monoclinic HfO$_{2}$, tin-tantalum pair (Sn$_{\mathrm{Hf}}$–Ta$_{\mathrm{Hf}}$), charge 0, spin 1/2, about C1 symmetry, nucleus: Hf with 7 O at 2.05 to 2.24 Å, 3.96 Å from the atom with the most spin / hybrid DFT (HSE06) (remark: hardly checked against measurements for such a metal; this charge is never the stable one; the isotropic part lacks core polarization) / principal ¹⁷⁷Hf hyperfine value (smallest in size) 6.27 MHz / principal ¹⁷⁷Hf hyperfine value (middle in size) 6.56 MHz / principal ¹⁷⁷Hf hyperfine value (largest in size) 8.57 MHz